When rhombohedral Zr2N in R-3m is calculated with r2SCAN, the (ρλ)_ab is 11.78 10⁻¹⁶ Ω m² and the ρλ along the c-axis is 8.549 10⁻¹⁶ Ω m².
When Hf4RhZn in P4/mmm is calculated with PBEsol, the (ρλ)_ab is 11.56 10⁻¹⁶ Ω m², the ρλ along the c-axis is 23.08 10⁻¹⁶ Ω m², the Poisson's ratio from the Hill-averaged bulk and shear moduli is 0.306, the polycrystalline longitudinal sound velocity is 4.064 km/s, the aggregate shear-wave velocity VS is 2.149 km/s and the Debye temperature from elastic constants is 269.9 K.